Simulation summary

Au2I3Br (P-1) | r²SCAN+rVV10 | volume 35.0 Å3/atom
C$_{6}$H$_{14}$N$_{4}$(100) surface (C2/c) | r²SCAN+rVV10 | VBM depth below vacuum 3.99 eV
Sr$_{2}$Bi$_{2}$S$_{5}$ (Pnma) | rev-vdW-DF2 | volume 26.1 Å3/atom
Co$_{2}$InGe (Fm$\bar{3}$m) | r2SCAN | net spin moment 0.42 μB per atom
ZnCrO(PO$_{4}$) (C2/c) | HSE06 | volume 11.3 Å3/atom
orthorhombic silicon diarsenide | r²SCAN+rVV10 | modulus of rigidity 18 GPa | Young's modulus 43 GPa
ScCu$_{4}$Sn (F$\bar{4}$3m) | r2SCAN | ΔE$_{f}$ -0.20 eV/atom
Cr23C6-type Mo$_{2}$Co$_{21}$B$_{6}$ | r2SCAN | volume 9.7 Å3/atom
Cr$_{5}$Ga(12$\bar{3}$2) surface (P$\bar{3}$m1) | r2SCAN | surface energy σ 2.40 J m-2
Nb$_{2}$OsB$_{2}$ (P4/mnc) | the RPA on the volume (on r²SCAN's orbitals) | V$_{RPA}$ 11.89 Å3/atom
CsC$_{2}$NS$_{2}$O$_{4}$F$_{6}$ (C2/c) | HSE06+D3 | ΔE$_{f}$ -1.44 eV/atom
Ti$_{3}$NbAu$_{2}$C$_{2}$ (P3m1) | r2SCAN | K$_{0}$ 179 GPa